reactant complex of the gas-phase silylation Cu(iPr-amd) + Si2Cl6 → Cu(SiCl3) + SiCl3N(C(CH3)(NCH(CH3)2))(CH(CH3)2), singlet; iPr-amd: N,N'-diisopropylacetamidinate by ωB97X-D3(BJ) => Si-N distance (bond that the reaction forms) 1.78 Å, Si-N Mayer bond order (bond that the reaction forms) 0.96
fourth intermediate in the aqueous cleavage of the Si-N bond of Si(NHSiH3)(NH2)2-NH2 (a cluster model of silicon nitride) by two HF, 3 further explicit waters, etchant at 1 mol/L, its parts already together, associative path; at this point: adduct by B3LYP-D4/C-PCM => Si-N distance (bond to the leaving group) 1.806 Å
the first intermediate in the aqueous cleavage of the Si-N bond of Si(OSiH3)(NH2)2-NHSiH3 (a cluster model of silicon oxynitride) by two HF, 3 further explicit waters, etchant at 1 mol/L, its parts already together, associative path; at this point: adduct by B3LYP-D4/C-PCM => Si-N distance (bond to the leaving group) 1.726 Å, Si-F distance (new bond) 1.733 Å, angle between the new bond and the bond to the leaving group 91 degrees
reaction of SiH$_{2}$I$_{2}$ with (CH$_{3}$)$_{3}$CNH$_{2}$ to form SiH$_{2}$INHC(CH$_{3}$)$_{3}$ and HI in the gas phase by ωB97X-D3(BJ) => Si-N distance (new bond in the first product) 1.70 Å, Si-N Mayer bond order (new bond in the first product) 1.23, Hirshfeld charge on the Si in the first product 0.32 e, H-I distance (new bond in the second product) 1.61 Å, H-I Mayer bond order (new bond in the second product) 0.99
the second intermediate in the aqueous cleavage of the Si-N bond of SiF3-NHSi(NH2)3 (a cluster model of silicon nitride) by HF, 3 further explicit waters, etchant at 1 mol/L, associative path; at this point: adduct by B3LYP-D4/C-PCM => Si-N distance (bond to the leaving group) 1.791 Å, Si-O distance (new bond) 1.954 Å, angle between the new bond and the bond to the leaving group 90 degrees